Computed values

r2SCAN run on O_i in a-InGaZnO₄ (quench rate 270 K/ps), at a site where it rests at charge 0 as a peroxide ion, with O bonded to Zn at 2.00 Å, In at 2.09 Å, and O bonded to In at 2.12 Å, Zn at 2.27 Å, Zn at 2.32 Å (remark: a learned potential made the glass; not checked against measurements, and a related check on crystals missed; a single hole may be bound too weakly; one site in one model; includes a lasting rearrangement of the glass) finished: (1-/2-) charge transition level below the CBM = 0.68 eV, (1-/2-) charge transition level above the VBM = 0.44 eV